r²SCAN run on 4H-carborundum, substitutional Mo on the Si site (Mo_{Si}), Si(k) site, total magnetization 0 μ_B (q = +2) and 1 μ_B (q = +1) (remark: such values missed their lab check) finished: emission width at 0 K (electron capture at charge +2) = 0.38 eV
HSE run on beta-trisilicon tetranitride in P6₃/m, Rh at an interstitial site (Rhᵢ), spin magnetic moments of 1 and 2 μB in charge states +2 and +1, respectively (remark: such values missed their lab check) finished: emission width at 0 K (electron capture at charge +2) = 0.62 eV
DD-r2SCAN run on monoclinic hafnium dioxide in P2₁/c, complex formed by substitutional Sr on the Hf site and H at an interstitial site (Sr_{Hf}–Hᵢ), spin magnetic moments of 1 and 0 μB in charge states -2 and -3, respectively (remark: one charge is never the lowest (negative U); the pair isn't bound at some charges; one vibration describes it poorly; the host also self-traps holes; such values missed their lab check) finished: emission width at 0 K (hole capture at charge -3) = 0.51 eV
HSE run on wurtzite gallium(III) nitride, substitutional Fe on the Ga site (Fe_{Ga}), spin magnetic moments of 5 and 4 μB in charge states 0 and -1, respectively (remark: this level is far from its measurements; such values missed their lab check) finished: emission width at 0 K (hole capture at charge -1) = 0.47 eV
DD-r2SCAN run on diamond cubic Si in Fd-3m, interstitial Re, net spin 1 μB at charge 0 and 2 μB at charge -1 (remark: the spin is unsure; such values missed their lab check) finished: emission width at 0 K (electron capture at charge 0) = 0.06 eV, emission width at 0 K (hole capture at charge -1) = 0.06 eV
DD-r2SCAN run on zinc-blende SiGe in F-43m, Y on Si's site, an ordered alloy, net spin 1 μB at charge 0 and 0 μB at charge -1 (remark: such values missed their lab check) finished: emission width at 0 K (electron capture at charge 0) = 0.04 eV, emission width at 0 K (hole capture at charge -1) = 0.10 eV
HSE run on monoclinic gallia, substitutional Te on the O site (Te_{O}), on O bonded to 3 Ga at 1.91 Å on average, magnetization 1 μB per cell at charge +1 and 0 μB per cell at charge 0 (remark: one charge is never the lowest (negative U); the host also self-traps holes; such values missed their lab check) finished: emission width at 0 K (hole capture at charge 0) = 0.44 eV
HISS run on monoclinic ZrO2 in P21/c, Re on Zr's site, net spin 2 μB at charge +1 and 3 μB at charge 0 (remark: a lower electronic state was found; the host also self-traps holes; such values missed their lab check) finished: emission width at 0 K (hole capture at charge 0) = 0.46 eV
DD-r2SCAN run on monoclinic indium gallium zinc oxide in P2/m, complex formed by substitutional N on the O site and a vacant O site (N_{O}–Vac_{O}), two O sites in an ordered cation arrangement, one with 2 Ga + 2 Zn neighbours (mean distance 2.03 Å), the other with 3 In + 1 Zn (mean distance 2.12 Å), net moment of 1 μB in charge state +2 and 0 μB in charge state +1, taking the metastable configuration of charge state +1 (remark: the pair isn't bound at some charges; such values missed their lab check) finished: emission width at 0 K (electron capture at charge +2) = 0.42 eV, emission width at 0 K (hole capture at charge +1) = 0.44 eV
HSE run on diamond-cubic germanium, complex formed by a substitutional Ga dopant and a Ge vacancy (Ga_{Ge}–Vac_{Ge}), spin magnetic moments of 0 and 1 μB in charge states -1 and -2, respectively (remark: the spin is unsure; depends on the cell's size; such values missed their lab check) finished: emission width at 0 K (electron capture at charge -1) = 0.06 eV, emission width at 0 K (hole capture at charge -2) = 0.03 eV
r²SCAN run on sinoite (disilicon dinitride oxide), vacant N site (Vac_{N}), spin magnetic moments of 0 and 1 μB in charge states +1 and 0, respectively (remark: the same atoms are lower as another defect; such values missed their lab check) finished: emission width at 0 K (electron capture at charge +1) = 0.59 eV, emission width at 0 K (hole capture at charge 0) = 0.57 eV